First-principles data

Task: estimate the an independent-particle absorption spectrum (r2SCAN, shifted to HSE06's gap) result for AgScW2O8 (space group C2/m).
Answer: computed optical absorption edge minus bandgap 0.36 eV, birefringence value (Δn) at λ = 589 nm 0.062 and n at 589 nm 2.28

Q: What does an independent-particle absorption spectrum (r2SCAN, shifted to HSE06's gap) give for CuC2N3 (space group Cmcm)?
A: The computed optical absorption edge minus bandgap is 0.29 eV, the birefringence value (Δn) at λ = 589 nm is 0.996 and the n at 589 nm is 2.11.

Task: estimate the an independent-particle absorption spectrum (r2SCAN+rVV10, shifted to HSE06's gap) result for yttrium indate (space group P6_3cm).
Answer: computed optical absorption edge minus bandgap 0.35 eV, birefringence value (Δn) at λ = 589 nm 0.016 and n at 589 nm 1.99

Q: What does an independent-particle absorption spectrum (r2SCAN, shifted to HSE06's gap) give for orthorhombic perovskite lanthanum gallium oxide?
A: The computed optical absorption edge minus bandgap is 0.16 eV, the birefringence value (Δn) at λ = 589 nm is 0.027 and the n at 589 nm is 2.09.

Task: estimate the an independent-particle absorption spectrum (r2SCAN, shifted to HSE06's gap) result for Ga2Al4O9 (space group P-3c1).
Answer: computed optical absorption edge minus bandgap 0.09 eV, birefringence value (Δn) at λ = 589 nm 0.018 and n at 589 nm 1.79

Task: estimate the r2SCAN result for Zn3TeSe2 (space group Cc) (gap: own, wavelength: 589, thickness: 500).
Answer: computed optical absorption edge minus bandgap 0.07 eV, computed EP at the smallest direct gap 4.15 eV, n at 589 nm 2.76 and birefringence value (Δn) at λ = 589 nm 0.011

Task: estimate the an independent-particle absorption spectrum (r2SCAN, shifted to HSE06's gap) result for Cu2BeSiTe4 (space group I-42m).
Answer: computed optical absorption edge minus bandgap 0.35 eV, birefringence value (Δn) at λ = 589 nm 0.405 and n at 589 nm 3.23

Task: estimate the an independent-particle absorption spectrum (r2SCAN, shifted to HSE06's gap) result for LuYO2(O2) (space group Cm) (gap: HSE06, wavelength: 589, thickness: 500).
Answer: computed optical absorption edge minus bandgap 0.26 eV, n at 589 nm 1.94 and birefringence value (Δn) at λ = 589 nm 0.130

Q: What does an independent-particle absorption spectrum (r2SCAN, shifted to HSE06's gap) give for Cu2CdO4 (space group I4_1/a)?
A: The computed optical absorption edge minus bandgap is 0.31 eV, the birefringence value (Δn) at λ = 589 nm is 0.889 and the n at 589 nm is 3.50.

Q: What does an independent-particle absorption spectrum (r2SCAN+U, shifted to HSE06's gap) give for cubic zirconium pyrovanadate (space group Pa-3) (gap: HSE06, wavelength: 248, thickness: 500)?
A: The computed optical absorption edge minus bandgap is 0.11 eV, the n at 248 nm is 2.46 and the birefringence value (Δn) at λ = 248 nm is 0.000.

Task: estimate the an independent-particle absorption spectrum (r2SCAN, shifted to HSE06's gap) result for Ca2Sn3O8 (space group C2/m).
Answer: computed optical absorption edge minus bandgap 0.39 eV, birefringence value (Δn) at λ = 589 nm 0.045 and n at 589 nm 1.84

Task: estimate the an independent-particle absorption spectrum (r2SCAN+rVV10, shifted to HSE06's gap) result for alpha-Zn2V2O7 (space group C2/c) (gap: HSE06, wavelength: 589, thickness: 500).
Answer: computed optical absorption edge minus bandgap 0.15 eV, n at 589 nm 2.14 and birefringence value (Δn) at λ = 589 nm 0.144

Task: estimate the an independent-particle absorption spectrum (r2SCAN, shifted to HSE06's gap) result for ZnWO4 (space group P2/c) (gap: HSE06, wavelength: 589, thickness: 500).
Answer: computed optical absorption edge minus bandgap 0.14 eV, n at 589 nm 2.27 and birefringence value (Δn) at λ = 589 nm 0.152
In experiments on it, the refractive index is 2.2.

Task: estimate the an independent-particle absorption spectrum (r2SCAN, shifted to HSE06's gap) result for α-bismuth sesquioxide (space group P2_1/c).
Answer: computed optical absorption edge minus bandgap 0.15 eV, birefringence value (Δn) at λ = 589 nm 0.119 and n at 589 nm 2.44
In experiments on it, the refractive index is 2.42 (α (bismite), at 589 nm).

Q: What does an independent-particle absorption spectrum (r2SCAN, shifted to HSE06's gap) give for disilver tungstate (space group Pnnm) (gap: HSE06, wavelength: 589, thickness: 500)?
A: The computed optical absorption edge minus bandgap is 0.49 eV, the n at 589 nm is 2.26 and the birefringence value (Δn) at λ = 589 nm is 0.104.

Q: What does r2SCAN give for Pb3SnTe4 (space group P4/mmm) (gap: own, wavelength: 589, thickness: 500)?
A: The computed optical absorption edge minus bandgap is 0.25 eV, the computed EP at the smallest direct gap is 1.22 eV, the n at 589 nm is 6.95 and the birefringence value (Δn) at λ = 589 nm is 0.515.